Computed values

BaPtAl6 intermetallic in P4/mmm, V(Al)^{0} defect (5-fold site), 32-atom supercell by r²SCAN => density of states within about 0.4 eV of the Fermi energy 0.330 states/eV per atom
Mg2TeCl2 in R-3m, Sb(Te) defect, sublattice concentration 1/7 by HSE06+D3(BJ) (remark: doubtful: a missing or small moment may come from starting with too little spin, or none) => calculated maximum gap around the Fermi energy 1.405 eV, total spin magnetic moment of the cell 0.000 Bohr magnetons, maximum local spin moment 0.000 Bohr magnetons
Hf3Ta2Ga3 intermetallic in P-31m, V(Hf)^{0} defect, 48-atom supercell by HSE06 => density of states within about 0.4 eV of the Fermi energy 0.463 states/eV per atom
cobalt gallium germanide Co3Ga2Ge2 in Immm by PBEsol => lattice constant a 3.888 Å, unit-cell edge length b 4.026 Å, cell length c 11.46 Å